Calculations on Ta3Nb2Ir15 (R-3m) with r2SCAN yield a mean atomic volume of 14.8 Å³ per atom.
With r2SCAN, we obtain for tetragonal TiNbMn₄Sb₂ (P4/mmm, No. 123) a largest atomic magnetic moment of 3.61 μB, a magnetic polarization J of 0.94 T and an absolute DOS spin polarization at E_F of 36 %.